crystal & symmetry & case & theory & remark & result \\
\hline
InAlGa₃Sb₅ & Cm & - & r²SCAN+D4 & - & onset of strong absorption (10 per μm) 1.662 eV; reflectance at 589 nm 42.53 %; refractive index at 589 nm 4.178; refractive index at 193 nm 0.805; extinction coefficient at 193 nm 2.283 \\
KHI₂ & I4/mcm & (100) face, 11.8-Å-thick slab & DFT-PBEsol & - & electron affinity 2.29 eV \\
Li₂CdLa₃Pd₃ & Amm2 & - & DFT-r2SCAN & - & density of states within about 0.4 eV of the Fermi level 0.598 states/eV per atom \\
MoInO₄ & P2₁/c & (001) face, 7.3-Å-thick slab & DFT-r2SCAN & - & largest spin moment on one atom 0.000 μB \\
Nb₁₀Si₇ & P-31m & - & DFT-r2SCAN & - & density of states within about 0.4 eV of the Fermi level 0.466 states/eV per atom \\
Pb3SSeTe & C2/m & (100) surface, 19.5 Å film & DFT-PBEsol & - & electron affinity 4.14 eV \\
TiAuAl & F-43m & - & DFT (LDA) & doubtful & hole mass (harmonic mean over directions) 0.360 m_e \\
K2CaSn2S4 & C2/m & (100) surface, 13.0 Å film & DFT-HSE06 & - & computed band gap 1.74 eV \\
VSiSb & P4/nmm & molybdenum incorporated on the vanadium sublattice (Mo_V), on 1 of 8 sublattice sites & DFT-r2SCAN & - & density of states within about 0.4 eV of the Fermi level 0.243 states/eV per atom \\
BaMgAgGa & R3m & - & DFT-PBEsol & - & elastic Debye temperature 184.7 K \\
InGeTe₃ & P2₁/m & - & DFT-PBEsol & - & density of states within about 0.2 eV of the Fermi level 0.358 states/eV per atom \\
RbNaO & P4/nmm & (100) face, 4.0-Å-thick slab & DFT-PBEsol & - & electron affinity 1.22 eV \\
TaNb₂VN₄ & P-6m2 & (11-20) face, 7.2-Å-thick slab & DFT-r2SCAN & doubtful & density of states within about 0.2 eV of the Fermi level 0.244 states/eV per atom; spin polarisation near the Fermi level 13.04 %; largest spin moment on one atom 1.336 μB \\
Co₂PdAu₆ & C2/m & - & MACE-MPA-0 (machine-learned potential) & - & bulk modulus 141 GPa \\
Ca₆GaAl & I4/mmm & (100) face, 5.2-Å-thick slab & DFT-r2SCAN & doubtful & density of states within about 0.2 eV of the Fermi level 0.783 states/eV per atom \\
Ba6PN2 & P-1 & neutral Ba vacancy (next to 2 N and 1 P), 36-atom cell, from the pure elements & DFT-r2SCAN & - & defect formation energy 1.18 eV \\